Calculated properties

reaction Co(iPr-amd)2* → Co(CH3CH(CH3)NC(CH3)NC(CH3)CH3)(iPr-amd)* + H* on Co/Si-terminated CoSi(100), iPr-amd: N,N'-diisopropylacetamidinate
functional: RPBE//rev-vdW-DF2
remark: may be bound too weakly, as this method favours another spin
apparent activation barrier, referenced to the gas-phase reactant: 0.58 eV

monoclinic InGaZnO4 (P2/m), Zn_Ga–Sn_In center, Ga and Zn ordered in rows, charge +1, spin 1/2, on the In site with 6 O at a mean 2.19 Å, about Cs symmetry, nucleus: Zn with 4 O at 1.97 Å, part of the defect, 2.52 Å from the atom with the most spin
functional: DD-PBE0 on HSE06 geometries
remark: the isotropic part lacks core polarization
⁶⁷Zn Fermi contact parameter a: -19.0 MHz
axial hyperfine parameter b(⁶⁷Zn) (where A∥ = a + 2b): 2.04 MHz

amorphous indium-gallium oxide (1:1 In:Ga), O atom (bonded to 2 In and 2 Ga at 1.87 to 2.33 Å), defect-free, melt-quenched sample 4
functional: HSE06 on r2SCAN geometries
remark: such values missed their lab check; a learned potential made the glass
¹⁷O NMR quadrupolar coupling parameter C_Q: -2.44 MHz

CH3NC(CH2)O_ads on ruthenium (10-11)
functional: r2SCAN+rVV10//rev-vdW-DF2
remark: the same calculation in rev-vdW-DF2 missed its lab check
ΔE_form (ref. CH4(g), H2O(g), NH3(g), H2(g)): 2.10 eV

amorphous SiO2 film surface with an areal OH density of 4.1/nm², bis(ethylcyclopentadienyl)ruthenium adsorbed on a full inhibitor layer of (dimethylamino)trimethylsilane (bound by SiMe3(NMe2) + H* → SiC3H9* + C2H7N; 2.8 per nm²), 1.45 nm² of surface per supercell
functional: transition-state theory on HSE06-D3(BJ)//r2SCAN+rVV10
remark: not checked against measurements; one patch of a glass that a learned potential made; the slab has a lower form; with estimated vibrations
base-10 logarithm of the rate constant for desorption of the intact molecule in s⁻¹ at 150 °C: 11.3
base-10 logarithm of the rate constant for desorption of the intact molecule in s⁻¹ at 250 °C: 12.6

polar orthorhombic (Pca21) ZrO2 with Mg on 3.12% of the cation sites and compensating vacancies on 1.56% of the O sites, (111) film at -1% biaxial strain, one quasi-random Zr31MgO63 cell, uniform polarization reversal with the polar and spacer layers swapping roles
functional: r2SCAN+rVV10
remark: not checked against measurements
barrier height for polarization switching: 42.9 meV per formula unit
energy of the switched state relative to the initial state, with the dopant sites unchanged: 22.9 meV per formula unit
Ps = ΔP/2 along the c axis: 52.1 μC/cm2
spontaneous polarization Ps perpendicular to the film plane: 30.7 μC/cm2

pristine CoSi2(111) terminated by a complete Si–Co–Si triple layer, surface Si atom (bonded to 3 Co and 2 Si, and to C of the adsorbate; level with the adsorbate-free surface's top heavy atom) beside intact adsorbed W(CO)6, areal coverage of 0.91 per square nanometer
functional: r2SCAN on r2SCAN+rVV10 geometries
remark: partly dissociated, with a bond stretched by over 18%; at best metastable, as a reacted form is lower
initial-state Bader charge of Si (no core hole): 0.90 e
Bader charge on Si in the core-hole state, including the charge of the hole: -0.03 e

aqueous-phase Si–C bond cleavage by H2O in SiF3-CH2SiH3 (SiC or SiCO cluster model), associative route in pure H₂O, 3 explicit waters in addition to the reactants
functional: PBE0-D3(BJ)/SMD//B3LYP-D4
remark: this method missed its lab check
Gibbs energy change ΔG for forming the prereaction complex from the separated reactants at 25 °C: 19.5 kJ/mol
ΔG_TS1 relative to the sum of the isolated reactants (Si–O bond making, T = 25 °C): 35.9 kJ/mol
G_rel of the 1st intermediate (adduct, T = 25 °C, referenced to separated reactants): 23.1 kJ/mol
Gibbs free energy change from the isolated reactants to the second transition state (hydrogen transfer) at 25 °C: 26.2 kJ/mol
free energy of intermediate 2 (an adduct) with respect to the isolated reactants at 25 °C: 21.9 kJ/mol
Gibbs energy of the third transition state relative to the separated reactants (Si-C breaks and H transfer, 25 °C): 146.0 kJ/mol

3C-SiC (F-43m), Ga on C's site, in the growth that favours it most, with chemical potentials relative to the elements of 0 eV for Ga and -0.59 eV for C
functional: r2SCAN with HSE06 band edges
remark: not converged with the cell's size; not checked against measurements
formation energy E_f of the defect with charge +2 for a Fermi level at the top of the valence band: 3.81 eV
formation energy E_f of the defect with charge +1 for a Fermi level at the top of the valence band: 4.67 eV
formation energy E_f of the defect with charge 0 for a Fermi level at the top of the valence band: 5.98 eV
formation energy E_f of the defect with charge -1 for a Fermi level at the top of the valence band: 7.78 eV
midgap formation energy: 5.78 eV

bare C54-TiSi2(001), reaction hexyne → C6H9* + H* (by C-H scission; hexyne = 3-hexyne), 1.57 nm² cell
functional: rev-vdW-DF2//r2SCAN+rVV10
remark: r2SCAN+rVV10 missed its lab check on barriers; the adsorbed molecule has a nearly broken bond; the slab has a lower form
activation barrier from the adsorbed state: 0.62 eV

Ru segregated to the coincidence interface between Cu(111) and C-terminated 3C-SiC(-1-1-1), A = 0.72 nm² per solute, coincidence lattice of 13:9 surface meshes, azimuthal rotation 13.9°, SiC strained by -1.4% and -1.4%
functional: DFT (r2SCAN)
remark: not checked against measurements; an idealized interface, with no sites tried inside the SiC; includes a transfer of charge that parted faces wouldn't have
fracture-surface segregation energy of a solute from a substitutional site in bulk Cu to the SiC fracture surface, negative if bound: 0.16 eV

the gas-phase ion-pair formation e⁻ + Ir(CO)2 → Ir(CO)⁻ + CO⁺ + e⁻
functional: PBE0-D3(BJ)//ωB97X-D3(BJ)
remark: not checked against measurements; includes a large, rough spin-orbit shift
thermodynamic threshold (T = 0 K): 14.97 eV

C2H5* dissociation into CH3* and CH2* on W(110)
functional: rev-vdW-DF2
C···C distance in the TS, breaking bond: 2.11 Å
imaginary frequency of the transition state (magnitude, rigid slab): 620 cm⁻¹
net Bader charge of the adsorbate at the transition state: -0.77 e
ΔZPE‡ (forward): -0.12 eV

rhombohedral Ca2Pd3Ge (R-3m)
functional: r2SCAN + Boltzmann transport
remark: this method missed its lab check
phonon-limited electrical resistivity along a at 373 K: 22.4 μΩ·cm
phonon-limited electrical resistivity along c at 373 K: 11.2 μΩ·cm
ρph,avg at 373 K (average over directions): 16.8 μΩ·cm

loss of Cl⁻ from gaseous VCl⁻ leaving a neutral V atom
functional: ωB97M-V//ωB97X-D3(BJ)
remark: not checked against measurements; a ground state's spin is unsure
ΔE_diss(0 K): 1.86 eV

MgO, Bi_Mg, defects of charge +1 at 1 × 10²⁰ cm⁻³, no scattering by free electrons or holes
functional: r2SCAN + T-matrix and Boltzmann transport
remark: this method missed its lab check on dopants that give free carriers; the defect's scattering is probably a little low
lattice thermal conductivity (T = 300 K, boundary mean free path Λb = 20 nm): 15.0 W/mK
lattice thermal conductivity (T = 300 K, boundary mean free path Λb = 100 nm): 21.6 W/mK
lattice thermal conductivity (T = 300 K, boundary mean free path Λb = 1000 nm): 26.9 W/mK

gaseous BHCl, name: chlorohydridoboron
functional: binary-encounter-Bethe (BEB) theory on Hartree-Fock orbitals with an ωB97M-V threshold
remark: not checked against measurements
total electron impact ionisation cross-section at 70 eV: 5.52 Å²
total electron impact ionisation cross-section at 100 eV: 5.25 Å²
total electron impact ionisation cross-section at 200 eV: 4.02 Å²
total electron impact ionisation cross-section at 500 eV: 2.29 Å²
total electron impact ionisation cross-section at 1000 eV: 1.37 Å²

the aqueous cleavage of the Si-Si bond of SiH(OH)-Si on an edge of a ten-atom cage cut from silicon and capped with H, as on a (100) face (a cluster model of silicon) by HF, 3 further explicit waters, etchant at 1 mol/L, associative path
functional: ωB97M-V/C-PCM//B3LYP-D4
remark: this method missed its lab check
Gibbs energy of activation at 25 °C taken as the largest increase from the reactants or any preceding minimum: 80.0 kJ/mol
log10 of the reaction rate per bond in 1/s from the Eyring equation at 25 °C with 1 M etchant: -1.2

the reaction Mo((CH3)3CN)2(N(CH3)2)2* → Mo((CH3)3CN)2(CH3NCH2)(N(CH3)2)* + H* on Mo(110) precovered with 9.1 H per nm², 1.75 nm² cell
functional: rev-vdW-DF2
length of the breaking C-H bond in the transition state: 1.60 Å
imaginary frequency of the transition state (magnitude, rigid slab): 912 cm⁻¹
net Bader charge of the adsorbate at the transition state: -1.67 e
ΔZPE‡ (forward): -0.15 eV

(2×1)-reconstructed Si0.5Ge0.5(100) surface with each dimer atom terminated by one hydrogen atom, etch step (*GeH)(*Si)2Si(OH) + H2O(g) → (*Si)2Si(OH)2 + *GeH2 (H2O breaking the Si-Ge dimer bond), attack on the 2.47 Å bond of Si, initial distances to O, Si, Si and Ge of 1.66, 2.35, 2.36 and 2.47 Å respectively, 1.22 nm² slab cell
functional: HSE06-D3(BJ)//r2SCAN+rVV10
remark: r2SCAN+rVV10 missed its lab check on barriers; one random arrangement of the alloy
activation energy from the adsorbed state: 1.18 eV
saddle-point energy relative to the separated-reactant asymptote: 0.76 eV
reverse activation energy: 1.65 eV

cubic BaPtSi (P213), after r2SCAN structural relaxation
functional: r2SCAN + SOC + Boltzmann transport with a constant relaxation time
remark: the same calculation in r2SCAN missed its lab check on Hall coefficients for a constant mean free path
ordinary Hall coefficient for ωcτ ≪ 1 at 295 K (RH < 0 for electrons): 10.6 ×10⁻¹⁰ m³/C

α-PbO2-type TiO2 with 2 Er for Ti and 1 O vacancy in 8 formula units, lowest arrangement found, stress-free, space group P1
functional: r2SCAN+rVV10
remark: not checked against measurements; the α-PbO2-type cell is probably only metastable; the α-PbO2-type cell is partly reconstructed; the α-PbO2-type cell's phonons weren't tested
smallest unit-cell parameter: 4.692 Å
middle lattice parameter: 5.073 Å
largest of the lattice constants a, b and c: 5.366 Å
Vf.u.: 31.84 Å³
maximum deviation of the atoms from their ideal crystallographic positions: 0.92 Å

In–P bond cleavage in InCl2(H2O)-PH2 (a cluster model of InP) by H3PO4 in aqueous solution, 3 additional explicit waters, etchant concentration 1 mol/L, via initial coordination of the entering group to the metal
functional: PBE0-D3(BJ)/SMD//B3LYP-D4
remark: this method missed its lab check; includes the metal's uptake of water; the metal may hold too few waters
Gibbs energy ΔG of the post-reactive complex relative to the reactants at infinite separation (25 °C): 12.6 kJ/mol

slab model of the antipolar orthorhombic Pbca Hf0.5Zr0.5O2 (010) surface (free-standing, 6 cation layers), Miller indices referred to a 10.0 × 5.2 × 5.1 Å cell, alternating Hf and Zr planes, under -1.5% biaxial strain, clean surfaces
functional: r2SCAN+rVV10
remark: not checked against measurements
mean bond distance from O to its 2 nearest-neighbor cations at the surface where the vacuum level is lower: 1.98 Å
⟨q_Bader⟩ of O bound to 2 cations at the lower-E_vac surface: -1.24 e
mean bond distance from O to its 3 nearest-neighbor cations at the surface where the vacuum level is lower: 2.14 Å
⟨q_Bader⟩ of O bound to 3 cations at the lower-E_vac surface: -1.34 e